Simulation summary

According to SCAN, a two-dimensional crystal of ScGe$_2$SbS$_5$ (+1.5% equibiaxial in-plane strain) has a calculated direct band gap of 0.975 eV.
According to PBEsol+D3, InAl$_3$P$_2$As$_2$ [No. 25] has a calculated direct band gap of 1.270 eV.